Calculated properties

With r²SCAN, we obtain for intermetallic EuAg<sub>2</sub>Zn<sub>2</sub> (I4/mmm) (using the CaAg<sub>2</sub>Zn<sub>2</sub> cell parameters) an electronic density of states near the Fermi level (within about 0.2 eV) of 0.722 states/eV per atom, a spin polarization P close to the Fermi level of 37.73 % and a highest spin magnetic moment among all atomic sites of 6.905 μB.
With r²SCAN, we obtain for the strontium aluminum iron oxide Sr<sub>6</sub>AlFeO<sub>2</sub> (Fm-3m) (remark: doubtful: the run may have ended in a false, metastable or unconverged electronic or spin state) an electronic density of states near the Fermi level (within about 0.2 eV) of 1.002 states/eV per atom and a spin polarization P close to the Fermi level of -89.02 %.
Calculations on W7Ir (C2/m) with HSE06 yield an electronic density of states near the Fermi level (within about 0.2 eV) of 0.546 states/eV per atom.
Calculations on HfRhPdZn (I-4m2) with HSE06 yield an electronic density of states near the Fermi level (within about 0.2 eV) of 0.257 states/eV per atom, a Fermi velocity averaged over the Fermi surface of 7.854 10⁵ m/s, an isotropic shear modulus μ (Hill approximation) of 68.06 GPa, a VRH Young's modulus of 181.1 GPa, an elastic stiffness constant C<sub>11</sub> of 223.6 GPa and an elastic stiffness constant C<sub>12</sub> of 148.5 GPa.
Calculations on aluminum diboride (P6/mmm) (-0.5% axial strain in the [0001] direction) with LDA yield an electronic density of states near the Fermi level (within about 0.2 eV) of 0.120 states/eV per atom, an elastic strain energy of 0.296 meV/atom and a uniaxial normal stress (compression negative) of -2.255 GPa.
Calculations on CoGeSTe (Cm) with optB86b-vdW yield an electronic density of states near the Fermi level (within about 0.2 eV) of 0.524 states/eV per atom.
Calculations on Ta2VC2 (R-3m) with LDA yield an electronic density of states near the Fermi level (within about 0.2 eV) of 0.385 states/eV per atom.
Calculations on the zinc gallium oxide Zn<sub>3</sub>GaO<sub>4</sub> (I-42m) with HSE06 yield an electronic density of states near the Fermi level (within about 0.2 eV) of 0.086 states/eV per atom.
Calculations on Zn3Al (I4/mmm) with OFR2 yield an electronic density of states near the Fermi level (within about 0.2 eV) of 0.290 states/eV per atom and a Fermi velocity averaged over the Fermi surface of 13.98 10⁵ m/s.
Calculations on intermetallic Zr<sub>2</sub>AgAl (P4/mmm) (+1.5% strain along the [110] axis, no transverse cell relaxation) with HSE06 (remark: doubtful: the average over energy may be far from the value at the Fermi level itself, and can even change the other way) yield an electronic density of states near the Fermi level (within about 0.2 eV) of 0.634 states/eV per atom.
Calculations on SnHg<sub>4</sub>Se<sub>2</sub>Te<sub>3</sub> (Cm) with HSE06 yield an electronic density of states near the Fermi level (within about 0.2 eV) of 0.146 states/eV per atom.
With LDA (VWN), we obtain for Nd2Ru2GeSi (P4mm) (at 4 GPa) an electronic density of states near the Fermi level (within about 0.2 eV) of 4.084 states/eV per atom, a spin polarization P close to the Fermi level of 82.53 % and a highest spin magnetic moment among all atomic sites of 3.301 μB.
With PBEsol, we obtain for the molybdenum tungsten nitride Mo<sub>3</sub>WN<sub>2</sub> (Pmm2) (-1% axial strain in the [001] direction) an electronic density of states near the Fermi level (within about 0.2 eV) of 0.369 states/eV per atom, an elastic strain energy of 1.892 meV/atom and a uniaxial normal stress (compression negative) of -5.183 GPa.
Calculations on ruthenium dinitride (Pnnm) (+4.5% axial strain in the [001] direction) with SCAN (remark: doubtful: the average over energy may be far from the value at the Fermi level itself, and can even change the other way) yield an electronic density of states near the Fermi level (within about 0.2 eV) of 0.395 states/eV per atom.
Calculations on Ti2Se (P63/mmc) (on the lattice of Ti2Te) with HSE06 yield an electronic density of states near the Fermi level (within about 0.2 eV) of 0.532 states/eV per atom.
With r²SCAN, we obtain for Si<sub>5</sub>GeSn<sub>4</sub> (R3m) an electronic density of states near the Fermi level (within about 0.2 eV) of 0.022 states/eV per atom.